First-principles data

ZnGaInO4 in P2/m, No. 10, W-vacancy pair (W_{In}–v_{In}), cation-ordered phase, lowest-total-energy configuration at each defect charge
functional: DFT-r2SCAN
remark: not checked against measurements
minimum principal component of the elastic dipole tensor for q = 0 (positive = expansive): -7.9 eV
intermediate eigenvalue of the elastic dipole tensor in charge state 0 (positive for lattice expansion): -4.8 eV
highest principal component of the elastic dipole tensor, P_max (charge state 0, positive for expansion of the host): 5.1 eV